At the r²SCAN level, Sc2HfCu4Ge4 (Immm) shows an electrons per atom (filled shells, Sc 3d) of 2.0, a band centre from the Fermi level (filled shells, Sc 3d) of -2.51 eV, an electrons per atom (filled shells, Hf 5d) of 3.1, a band centre from the Fermi level (filled shells, Hf 5d) of -2.82 eV, an electrons per atom (filled shells, Cu 3d) of 9.7 and a band centre from the Fermi level (filled shells, Cu 3d) of -3.90 eV.

At the r²SCAN level, Cm2O2(CN2) (P-3m1) shows an electrons per atom (filled shells, O 2p) of 4.8, a band centre from the valence band top (filled shells, O 2p) of -2.71 eV, an electrons per atom (filled shells, N 2p) of 3.9 and a band centre from the valence band top (filled shells, N 2p) of -3.37 eV.

According to r²SCAN, Sn7Mn2Sr3 (Cmmm) has an electrons per atom (filled shells, Mn 3d) of 5.6, a band centre from the Fermi level (filled shells, Mn 3d) of -3.25 eV, an electrons per atom (filled shells, Sn 5s) of 1.6, a band centre from the Fermi level (filled shells, Sn 5s) of -7.25 eV, an electrons per atom (filled shells, Sn 5p) of 3.1 and a band centre from the Fermi level (filled shells, Sn 5p) of -2.45 eV.

At the r²SCAN level, Ba5Si (C2/m) shows an electrons per atom (filled shells, Ba 5p) of 6.0, a band centre from the Fermi level (filled shells, Ba 5p) of -14.60 eV, an electrons per atom (filled shells, Si 3p) of 4.3 and a band centre from the Fermi level (filled shells, Si 3p) of -1.22 eV.

At the r²SCAN level, Ga4RhRu2La (R-3m) shows an electrons per atom (filled shells, La 5d) of 2.1, a band centre from the Fermi level (filled shells, La 5d) of -1.94 eV, an electrons per atom (filled shells, La 4f) of 0.1, a band centre from the Fermi level (filled shells, La 4f) of -1.46 eV, an electrons per atom (filled shells, Ru 4d) of 7.5 and a band centre from the Fermi level (filled shells, Ru 4d) of -1.92 eV.

According to r²SCAN+rVV10, AgK3Se4 (Immm) has an electrons per atom (filled shells, K 3p) of 6.0, a band centre from the Fermi level (filled shells, K 3p) of -14.25 eV, an electrons per atom (filled shells, Ag 4d) of 9.8, a band centre from the Fermi level (filled shells, Ag 4d) of -4.45 eV, an electrons per atom (filled shells, Se 4p) of 4.7 and a band centre from the Fermi level (filled shells, Se 4p) of -2.77 eV.

According to r²SCAN, CrAgAu6 (P4/mmm) has an electrons per atom (filled shells, Cr 3d) of 5.0, a band centre from the Fermi level (filled shells, Cr 3d) of -1.47 eV, an electrons per atom (filled shells, Ag 4d) of 9.9, a band centre from the Fermi level (filled shells, Ag 4d) of -4.59 eV, an electrons per atom (filled shells, Au 5d) of 9.7 and a band centre from the Fermi level (filled shells, Au 5d) of -4.49 eV.

At the r²SCAN+U level, BaYCoMnO5 (Cm) shows an electrons per atom (filled shells, Ba 5p) of 5.9, a band centre from the Fermi level (filled shells, Ba 5p) of -12.13 eV, an electrons per atom (filled shells, Y 4d) of 1.2, a band centre from the Fermi level (filled shells, Y 4d) of -4.27 eV, an electrons per atom (filled shells, Co 3d) of 7.1 and a band centre from the Fermi level (filled shells, Co 3d) of -3.54 eV.

According to r²SCAN, PdSe (palladium(II) selenide) (P42/m) has an electrons per atom (filled shells, Pd 4d) of 9.0, a band centre from the Fermi level (filled shells, Pd 4d) of -2.37 eV, an electrons per atom (filled shells, Se 4p) of 4.3 and a band centre from the Fermi level (filled shells, Se 4p) of -3.36 eV.

At the r²SCAN level, CsMnSe2O8 (C2/m) shows an electrons per atom (filled shells, O 2p) of 4.9 and a band centre from the valence band top (filled shells, O 2p) of -3.49 eV.

According to r²SCAN, Ti10Sb6P (P-31m) has an electrons per atom (filled shells, Ti 3d) of 3.1, a band centre from the Fermi level (filled shells, Ti 3d) of -1.84 eV, an electrons per atom (filled shells, Sb 5s) of 1.5, a band centre from the Fermi level (filled shells, Sb 5s) of -10.67 eV, an electrons per atom (filled shells, Sb 5p) of 3.7 and a band centre from the Fermi level (filled shells, Sb 5p) of -4.13 eV.

According to r²SCAN+rVV10, BiAg2Sr2Sb (P-6m2) has an electrons per atom (filled shells, Sb 5s) of 1.7, a band centre from the Fermi level (filled shells, Sb 5s) of -9.95 eV, an electrons per atom (filled shells, Sb 5p) of 4.6 and a band centre from the Fermi level (filled shells, Sb 5p) of -2.75 eV.

According to r²SCAN, La2Sc2As2O (I4/mmm) has an electrons per atom (filled shells, As 4s) of 1.5, a band centre from the Fermi level (filled shells, As 4s) of -11.26 eV, an electrons per atom (filled shells, As 4p) of 3.8, a band centre from the Fermi level (filled shells, As 4p) of -3.32 eV, an electrons per atom (filled shells, O 2p) of 4.9 and a band centre from the Fermi level (filled shells, O 2p) of -6.50 eV.

According to r²SCAN+rVV10, TcRb2I5Br (I4mm) has an electrons per atom (filled shells, Rb 4p) of 6.0, a band centre from the valence band top (filled shells, Rb 4p) of -10.34 eV, an electrons per atom (filled shells, Tc 4d) of 5.6, a band centre from the valence band top (filled shells, Tc 4d) of -2.98 eV, an electrons per atom (filled shells, I 5p) of 5.4 and a band centre from the valence band top (filled shells, I 5p) of -1.74 eV.

According to r²SCAN, La2PtZn4Ga3 (P-4m2) has an electrons per atom (filled shells, La 5d) of 2.4, a band centre from the Fermi level (filled shells, La 5d) of -2.35 eV, an electrons per atom (filled shells, La 4f) of 0.2, a band centre from the Fermi level (filled shells, La 4f) of -1.65 eV, an electrons per atom (filled shells, Pt 5d) of 9.2 and a band centre from the Fermi level (filled shells, Pt 5d) of -3.13 eV.

According to r²SCAN, Ga4Mg3 (Immm) has an electrons per atom (filled shells, Ga 4s) of 1.4, a band centre from the Fermi level (filled shells, Ga 4s) of -5.84 eV, an electrons per atom (filled shells, Ga 4p) of 2.5 and a band centre from the Fermi level (filled shells, Ga 4p) of -3.38 eV.